DFT (r2SCAN) run on trigonal intermetallic Mg6RhAg2 in #164 finished: mean Bader basin volume V_Bader of Mg = 8.1 Å3, mean Bader basin volume V_Bader of Rh = 33.1 Å3, mean Bader basin volume V_Bader of Ag = 41.6 Å3
r2SCAN+U run on natrochalcite-type NaCo2Mo2O10H3 finished: convex hull distance ΔE_hull = 0.0 meV atom⁻¹, mass density = 4.07 g/cm³
DFT (r2SCAN) run on MgAu5Al in P4/mmm finished: atomic volume = 17.9 Å³ per atom
DFT (r2SCAN) run on orthorhombic intermetallic Ti2MnCo3 in #65 finished: stiffness coefficient c44 = 114 GPa, stiffness coefficient c55 = 115 GPa, stiffness coefficient c66 = 86.3 GPa
DFT (r2SCAN) run on hexagonal ytterbium copper germanide (YbCuGe) in #194 finished: d(log moment)/d(log volume) = -0.97, bulk modulus (K) = 60.0 GPa
r2SCAN+rVV10 run on tetragonal CH5B9Br5Cs in #129 finished: K0 = 12 GPa
hybrid DFT (HSE06) run on orthorhombic Ca2(O2)F5 in #65 finished: calculated lowest direct bandgap = 1.28 eV
DFT (r2SCAN) run on tetragonal thorium beryllium carbide (Th2BeC2) in #139 finished: unscreened free-carrier plasma energy ħω_p = 5.24 eV, minimum unscreened plasma energy over polarizations = 4.65 eV, lowest plasmon frequency = 15.09 eV, localized surface plasmon resonance quality factor −ε1/ε2 at 633 nm = 0.16, solar absorptance αs (opaque) = 50 %, daylight transmittance of a 10 nm film = 46 %
DFT (r2SCAN) run on Co6CuGa5 in Immm finished: stiffness coefficient c11 = 306 GPa, stiffness coefficient c12 = 128 GPa, stiffness coefficient c13 = 57.5 GPa, stiffness coefficient c22 = 206 GPa, stiffness coefficient c23 = 126 GPa, stiffness coefficient c33 = 297 GPa
DFT (r2SCAN) run on Y2Pd4GaSn3 in P-4m2 finished: ρλ along the worst axis = 22.5 ×10⁻¹⁶ Ω m²
r2SCAN+rVV10 run on K2LiVSe4 in Fddd finished: minimum V–Se interatomic distance = 2.28 Å, minimum Li–Se interatomic distance = 2.51 Å, minimum K–Se interatomic distance = 3.38 Å
DFT (r2SCAN) run on tetragonal intermetallic Ti5Fe4Co in #123 finished: average Ti Bader charge = 1.29 e, average Fe Bader charge = -1.30 e, average Co Bader charge = -1.25 e
r2SCAN+rVV10 run on Rb3La3PaS8 in R-3m finished: convex hull distance ΔE_hull = 28 meV atom⁻¹, E_coh per atom = 5.24 eV per atom, mass density = 4.02 g/cm³, formation enthalpy with spin-orbit coupling = -2.125 eV per atom
DFT (r2SCAN) run on CaCuAuP in P4/nmm finished: average Ca Bader charge = 1.44 e, average Cu Bader charge = 0.20 e, average Au Bader charge = -0.44 e, average P Bader charge = -1.19 e
DFT (r2SCAN) run on Cu11V6O26 in P-1 finished: Cu 3d orbital occupancy per atom = 9.2, band center ε_3d − E_VBM of occupied Cu states = -2.10 eV, V 3d orbital occupancy per atom = 3.0, band center ε_3d − E_VBM of occupied V states = -3.97 eV, O 2p orbital occupancy per atom = 4.9, band center ε_2p − E_VBM of occupied O states = -3.54 eV
DFT (r2SCAN) run on monoclinic barium indium fluoride (Ba2InF8) in #12 finished: atomic volume = 15.2 Å³ per atom